DFT results

parallel bilayer of MoSi2N4 midway between AbBcBbA BcCaCcB and AbBcBbA CaAbAaC stacking, sites labeled bottom to top, uppercase for anions, external vertical electric field D/ε0, upward taken as positive, frozen geometry | r²SCAN+rVV10 (remark: not checked against measurements) | energy relative to AbBcBbA BcCaCcB stacking at 2 V/nm: 13.53 meV per unit cell